Simulation summary

Crystal; Symmetry; Functional; Remark; Highest phonon wavenumber at q = 0 (without LO–TO splitting) [1/cm]
PbGe2Br6; C2/m; rVV10; without LO-TO splitting; 167
PbCd3Se2Te2; Amm2; DFT-PBEsol; without LO-TO splitting; 191
ScCaSe2; P4/mmm; MACE-MPA-0 (machine-learned potential); without LO-TO splitting; 223
AsSeCl; P21/m; rev-vdW-DF2; without LO-TO splitting; 265
Al12V; Im-3; DFT-PBEsol; without LO-TO splitting; 338
YAu3Ga2; C2/m; MACE-MPA-0 (machine-learned potential); without LO-TO splitting; 175
SrSn2Te3; P-3m1; PET-OMat-S (machine-learned potential); without LO-TO splitting; 133
Al2Cu4Ni; Cm; EAM (force field); without LO-TO splitting; 306
In4ZnPd; P4/mmm; DFT-PBEsol; without LO-TO splitting; 171
Ni2FeMn; R3m; SevenNet-l3i5 (machine-learned potential); without LO-TO splitting; 397
Ba4Mg5Y; P4/mmm; DFT-PBEsol; without LO-TO splitting; 189
La3InGe; Fmmm; DFT-PBEsol; without LO-TO splitting; 171